Q: What does GGA-PBEsol give for the band of the antisymmetric B-O stretch of OH bonded to B (one mode per cell) at the reacting site before the step B-O-H* + Hf(NMe2)4 → B-O-Hf(NMe2)3* + HNMe2 (earlier: BCl3 binds at O-H and loses Cl as HCl, then H2O replaces the grafted group's Cl with OH, releasing HCl (twice)) on hydroxylated α-cristobalite SiO2(101) (single silanols, 4.9 OH/nm²) (simulation cell of 1.6 nm²) (remark: not checked against measurements)?
A: The infrared intensity (per cell, field normal to the surface) is 9.1 km/mol.

Q: What does rev-vdW-DF2//r2SCAN+rVV10 give for the etch reaction MgF2(s) + 2 iPrOH(g) → Mg(OiPr)2(g) + 2 HF(g) of bulk MgF2 [P42/mnm] (remark: only r2SCAN+rVV10 has a lab check's verdict)?
A: The overall reaction energy per atom removed is 5.15 eV.

Q: What does PBEsol on rescaled r2SCAN geometries give for cleavage through a sheet of Ta on Mo sites in the (100) plane of Mo [Im-3m] (2.52 Ta per nm² or 1 per 4 primitive cells of the plane, neutral cell, cut between atomic planes 1.58 Å apart) (remark: not checked against measurements; may be of another magnetic state)?
A: The change in the rigid work of separation per Ta atom (from the pure crystal's) is 0.11 eV, the peak traction (in rigid separation, estimated at r2SCAN's peak opening) is 42.4 GPa and the relative change in the peak traction (from the pure crystal's, estimated at r2SCAN's peak opening) is 0.5 %.

Task: estimate the DD-r2SCAN result for the Ca(Hf)–Nb(Hf) center in monoclinic hafnium oxide [P21/c, No. 14] (ground-state structure at each charge state q) (remark: not checked against measurements).
Answer: relaxation volume (charge -1, Fermi level at the valence band top) 4.4 Å³, relaxation volume (charge -1, Fermi level at the conduction band bottom) 3.2 Å³, slope of the formation energy with tensile biaxial strain in the (001) plane (charge -1, Fermi level at the valence band top) -121 meV/% and slope of the formation energy with tensile strain under uniaxial stress along [100] (charge -1, Fermi level at the valence band top) -76 meV/%

Q: What does rev-vdW-DF2//r2SCAN+rVV10 give for the reaction Hf(C2H5)* + 3 F* → Hf vacancy + HfF3(C2H5)(g) at a top Hf atom (originally bonded to 6 F) on HfF4(-111) (1.78 nm² cell) (remark: not checked against measurements)?
A: The desorption energy of the etch product is 2.27 eV.

Q: What does r2SCAN+rVV10 give for the etch step (*N)2SiF2 + CF4(g) → (*N)SiF3 + *N(CF3) (CF4 breaking the Si-N back bond; once the site has reacted with 1 HF; the site also has a dative bond to *NH2) on F/NH-terminated β-Si3N4(0001) (6.0 F/nm², 6.0 NH/nm²) (in-plane cell area of 1.50 nm²) (remark: not checked against measurements)?
A: The adsorption energy before reaction (negative if bound) is -0.25 eV and the reaction energy (from the separated reactants to the product) is 0.05 eV.

Task: estimate the B3LYP-D4/C-PCM result for the first transition state in the aqueous cleavage of the In-O bond of In(OH)F(H2O)-OIn(OH)2(H2O) (a cluster model of In2O3) by H3PO4 (3 further explicit waters, etchant at 1 mol/L, a path on which the metal first binds the new group; at this point: In-O forms).
Answer: magnitude of the imaginary frequency 73 cm-1 and angle between the forming bond and the bond to the leaving group 81 degrees

Task: estimate the LAK on r2SCAN geometries result for a Ga atom (bonded to 4 O; 3.66 Å from the defect) at an O vacancy (charge +2; the missing O was bonded to 2 Ga; nearest metals Ga at 2.5 Å, Ga at 2.9 Å, Ga at 3.2 Å, Ga at 3.4 Å and Ga at 3.6 Å) in amorphous Ga2O3 (remark: such values missed their lab check; a learned potential made the glass; includes a lasting rearrangement of the glass).
Answer: quadrupole coupling C_Q of ⁷¹Ga 14.8 MHz

Task: estimate the r2SCAN+rVV10 result for a Sb atom (in Cl2Sb; bonded to 2 Cl, and to O of the surface) of the adsorbed product of the step O-H* + SbCl3 → O-SbCl2* + HCl on hydroxylated α-Al2O3(0001) slab carrying 15.3 bridging OH groups per square nanometer of surface (adsorbate coverage of 0.73 per nm²) (remark: the product may have lower forms).
Answer: shortest bond length Sb-Cl 2.46 Å, longest bond length Sb-Cl 2.47 Å, bond length Sb-O (to the surface) 1.95 Å and height above the adsorbate-free surface's top heavy atom 1.8 Å

Q: What does r2SCAN+rVV10 give for the reaction Si-H* + Zr(NMe2)4 → Si-Zr(NMe2)3* + HNMe2 (ligand exchange on a hydrogen-ended surface) on Si(111), with one H on each top Si atom (1.15 nm² cell) (remark: its k-points omit Γ, so the gap may be too wide)?
A: The highest occupied level of the slab (before the step, relative to vacuum) is -5.05 eV, the lowest unoccupied level of the slab (before the step, relative to vacuum) is -3.62 eV and the highest occupied level of the slab (after the step, with any gaseous product gone, relative to vacuum) is -3.97 eV.

Q: What does HSE give for Si substituting for Al near the a-Al2O3/a-SiO2 interface (5-coordinated site (all O) in amorphous Al2O3, 4.9 Å away from interface 2) (remark: one site in one model; a metastable level; the glass itself may hold the carrier; includes a wider rearrangement of the stack; this method missed its lab check)?
A: The transition level above valence band of amorphous Al2O3 (+2/+1) is 0.07 eV, the transition level below conduction band of amorphous Al2O3 (+2/+1) is 5.37 eV, the transition level above valence band of amorphous SiO2 (+2/+1) is 0.56 eV, the transition level below conduction band of amorphous SiO2 (+2/+1) is 6.92 eV, the transition level above valence band of amorphous Al2O3 (+1/0) is 5.18 eV and the transition level below conduction band of amorphous Al2O3 (+1/0) is 0.25 eV.

Task: estimate the optB88-vdW//rev-vdW-DF2 result for RuO2 adsorbed on RuAl(110) exposing both Al and Ru atoms (remark: the same calculation in rev-vdW-DF2 missed its lab check on binding energies).
Answer: harmonic free energy of adsorption at 10 Pa (200 °C) -3.91 eV, harmonic free energy of adsorption at 10 Pa (300 °C) -3.62 eV and harmonic free energy of adsorption at 10 Pa (400 °C) -3.34 eV

Task: estimate the r²SCAN result for Li on C's site in C [Fd-3m] (net spin 3 μB at charge 0 and 2 μB at charge -1) (remark: the spin is unsure; such values missed their lab check).
Answer: relaxation energy (charge 0, from the geometry of charge -1) 0.17 eV, Huang Rhys factor (charge 0, from the geometry of charge -1) 2.1, effective phonon energy (charge 0, along the 0/-1 configuration coordinate) 78 meV, relaxation energy (charge -1, from the geometry of charge 0) 0.14 eV, Huang Rhys factor (charge -1, from the geometry of charge 0) 1.8 and effective phonon energy (charge -1, along the 0/-1 configuration coordinate) 79 meV

Task: estimate the r²SCAN result for an O atom (bonded to 4 In; 3.71 Å from the defect) at an O vacancy holding two H (charge +2; as one H on metal and a hydroxyl; the missing O was bonded to 1 In and 2 Ga; nearest metals Ga at 2.0 Å, Ga at 2.1 Å, In at 2.4 Å, In at 3.0 Å and Ga at 3.7 Å) in non-crystalline In-Ga oxide of metal composition In:Ga = 2:1 (remark: such values missed their lab check; a learned potential made the glass).
Answer: quadrupole coupling C_Q of ¹⁷O 1.71 MHz and field-gradient asymmetry η 0.38

Q: What does PBEsol + Landauer transport give for Cl at the (20-21)[1-210] symmetric tilt grain boundary in hcp Ru (substitutional at Ru site, 4.18 solute atoms/nm²) (remark: the same calculation in r2SCAN missed its lab check on pure metals' clean boundaries; the solute changed the boundary's structure; may not be converged)?
A: The specific resistance added to the clean boundary's is 0.232 fΩ m², the specific resistance is 0.704 fΩ m², the mean electron reflection probability is 51.3 % and the Landauer conductance per area is 0.7278 ×10¹⁵ S/m².

Q: What does PBE0-D3(BJ)/SMD//B3LYP-D4 give for the aqueous cleavage of the Si-O bond of SiF-O at a corner of the prism Si6O9, on the edge between its two triangles, whose other corners bear H (a cluster model of SiO2) by F⁻ (1 M etchant, 3 more waters treated explicitly, associative channel) (remark: this method missed its lab check)?
A: The Gibbs energy of the product complex relative to the separated reactants (25 °C) is -2.5 kJ/mol.

Q: What does TASK give for a near-interfacial As vacancy in the Al2O3/InAs(001) heterostructure (In-terminated substrate) (2.0 Å below interface 1 on the InAs side, top Al2O3/cation-terminated InAs(001) interface) (remark: one site in one model; one charge is only metastable; includes a wider rearrangement of the stack; the same calculation in HSE06 missed its lab check)?
A: The transition level above valence band of InAs (-2/-3) is 1.14 eV.

Task: estimate the HSE result for a Ni(i) center in silicon carbodiimide nitride [Aea2, No. 41] (remark: a lower state may be missing; this method missed its lab check on levels).
Answer: zero phonon line (hole capture at charge 0) 3.31 eV, relaxation energy (hole capture at charge 0) 1.76 eV, mean phonon energy (hole capture at charge 0) 75 meV, classical barrier to nonradiative capture (hole capture at charge 0) 0.34 eV, emission peak if radiative (hole capture at charge 0) 1.55 eV and emission width at 300 K (hole capture at charge 0) 0.91 eV

Task: estimate the HSE06 on r2SCAN geometries result for an O atom (bonded to 2 Ga and 1 Zn; 2.62 Å from the defect) at interstitial H (charge -1; as H on metal; nearest metals Ga at 1.6 Å, Ga at 2.5 Å, Zn at 2.6 Å, Ga at 2.9 Å and Ga at 3.1 Å) in non-crystalline Ga-Zn oxide of metal composition Ga:Zn = 2:1 (remark: such values missed their lab check; a learned potential made the glass; usually not the lowest form at this charge).
Answer: quadrupole coupling C_Q of ¹⁷O 5.70 MHz

Task: estimate the ωB97M-V//r2SCAN+rVV10 result for SiMe3Cl adsorbed on fluorinated anatase TiO2(001), with 4.7 terminal F per nm² (molecular adsorption, coverage 0.78 nm⁻²) (remark: not checked against measurements; the real surface's reconstruction is left out; at best metastable, as a reacted form is lower in r2SCAN+rVV10).
Answer: adsorption energy (negative if bound) -0.54 eV

Task: estimate the GGA-PBEsol result for the band of the Hf-O stretch of O bonded to Hf and two Zn (mixed with the symmetric Zn-O stretch of O bonded to Hf and two Zn; one mode per cell) at the reacting site after the step O-H* + O-HfCl3* → (O)2HfCl2* + HCl (earlier: HfCl4 binds at O-H and loses Cl as HCl) on amorphous InGaZnO4 slab bearing 6.9 OH per square nanometer of surface (simulation cell of 1.2 nm²) (remark: not checked against measurements; one small patch, and a learned potential made the glass; the product may have lower forms; rough, from few k-points).
Answer: infrared intensity (per cell, summed over both in-plane directions) 450 km/mol

Task: estimate the LAK on r2SCAN geometries result for an O atom (bonded to 3 In and 1 Zn; 3.42 Å from the defect) at an O vacancy (charge 0; the missing O was bonded to 3 In; nearest metals In at 1.6 Å, In at 1.7 Å, In at 2.0 Å and In at 3.8 Å) in amorphous In-Zn oxide (In:Zn = 5:1) (remark: such values missed their lab check; a learned potential made the glass).
Answer: quadrupole coupling C_Q of ¹⁷O 2.01 MHz

Task: estimate the B2GP-PLYP-D3(BJ)//ωB97X-D3(BJ) result for the gas-phase dissociative electron attachment e⁻ + BPhCl2 → BPhCl + Cl⁻ (remark: not checked against measurements).
Answer: thermochemical threshold energy at 0 K 1.66 eV

Q: What does LAK with a full core hole on r2SCAN geometries give for an O atom (neighbours Ga at 1.84 Å (which has 4 O), Zn at 2.01 Å (4 O), Zn at 2.04 Å (4 O), Ga at 2.22 Å (5 O)) in amorphous Ga-Zn oxide (Ga:Zn = 1:1) (defect-free, quenched sample 7, 1 eV broadening, energy scale calibrated to ZnO's measured peak) (remark: not checked against measurements; a learned potential made the glass)?
A: The peak cross-section of the O K-edge absorption (1st of 2 peaks) is 1.12 Mb and the peak cross-section of the O K-edge absorption (2nd of 2 peaks) is 0.45 Mb.

Task: estimate the r2SCAN+rVV10 result for a nonpolar o-phase (Pbcn) Hf0.5Zr0.5O2 (101) film with 8 layers of metal ions and vacuum on both sides (indices based on a 4.9 × 5.7 × 5.2 Å unit cell, layered Hf/Zr ordering, 2 adsorbed H2O per face, 41 Å² surface cell) (remark: not checked against measurements; it may have no barrier to the lower form; sensitive to the arrangement of H; only metastable).
Answer: spacing between cation layers 1 and 2 (counted from the face with the higher vacuum level) 1.594 Å, spacing between cation layers 2 and 3 (counted from the face with the higher vacuum level) 1.903 Å, spacing between cation layers 3 and 4 (counted from the face with the higher vacuum level) 1.745 Å, spacing between cation layers 4 and 5 (counted from the face with the higher vacuum level) 1.810 Å, spacing between cation layers 5 and 6 (counted from the face with the higher vacuum level) 1.758 Å and spacing between cation layers 6 and 7 (counted from the face with the higher vacuum level) 1.876 Å

Q: What does HSE give for a near-interface Si vacancy, ZrO2/SiO2 on (001) Si (in Si, 1.7 Å from interface 1 (upper Si(001) face in contact with SiO2), site coordinated by 4 Si) (remark: one site in one model)?
A: The net spin moment (charge state 0) is 0.00 μB and the shortest distance across the vacancy, Si-Si (charge state 0) is 3.09 Å.

Task: estimate the rev-vdW-DF2 result for NH* + O* → OH* + N* on CoSi2 (110), mixed Co–Si terminated surface.
Answer: N-H distance in the transition state (breaking bond) 1.57 Å, H-O distance in the transition state (forming bond) 1.10 Å, magnitude of the transition state's imaginary frequency (rigid slab) 331 cm-1, net Bader charge on the adsorbate in the transition state -2.82 e and zero-point correction to the forward barrier -0.09 eV

Task: estimate the r2SCAN+rVV10 result for perovskite BaTiO3:Sr,Zr (6 Sr_Ba + 6 Zr_Ti per 8 f.u.) (one SQS, cell shape and volume relaxed to zero stress, space group Cc) (remark: not checked against measurements).
Answer: share of O in the valence band edge 0.97, share of Ti in the conduction band edge 0.70, share of Zr in the conduction band edge 0.18 and share of O in the conduction band edge 0.09

Task: estimate the ωB97M-V/SMD//B3LYP-D4 with no outer waters result for the complexation reaction [Cu(C6H4N3)(H2O)] + C6H4N3⁻ → [Cu(C6H4N3)2]⁻ + H2O in water (ligand, in any protonation state: benzotriazole) (remark: this method missed its lab check; the method's mean absolute error on like measurements is 9.3 log units).
Answer: log10 of the binding constant at 25 °C 9.1 and standard Gibbs energy of reaction at 25 °C -51.8 kJ/mol

Task: estimate the HISS result for interstitial H near the Ge(001)/Al2O3 interface (1.8 Å into the amorphous Al2O3 from interface 1, the upper (001) face of Ge against Al2O3, bonded to 1 O at charge +1, bonded to 1 O at charge -1) (remark: one site in one model; the H stays a proton, with its electrons on the stack's own atoms; the same calculation in HSE06 missed its lab check).
Answer: transition level above valence band of Ge (+1/-1) 0.81 eV

Q: What does r2SCAN on HSE06 geometries give for the Cl(O)–Y(Zr) center in monoclinic zirconia (charge -1, spin 1/2, on the O site with 3 Zr at a mean 2.09 Å, about C1 symmetry, nucleus: Zr with 7 O at 2.00 to 2.34 Å, 3.29 Å from the atom with the most spin) (remark: hardly checked against measurements for such a metal; much of the isotropic part may be the PAW potential's error; the isotropic part is numerically unsure by about 3 MHz; the orbital term is left out, and may be large; the isotropic part lacks core polarization; in a test radical the isotropic part was over 25% off the all-electron value)?
A: The isotropic ⁹¹Zr hyperfine coupling a is 4.72 MHz.

Q: What does r2SCAN molecular dynamics give for one impact of a neutral 25 eV Ar atom on MoS2 (monolayer) (incident normally, aim point 0.1 Å from the uppermost atom, S, path passing top-level S at 0.10 Å and Mo 1.6 Å below the top at 1.73 Å, slab at 0 K) (remark: not checked against measurements; one trajectory, not a mean)?
A: The number of the slab's bonds left broken (between the atoms that remain, after relaxing) is 0.00 and the number of new bonds in the slab (between the atoms that remain, after relaxing) is 0.00.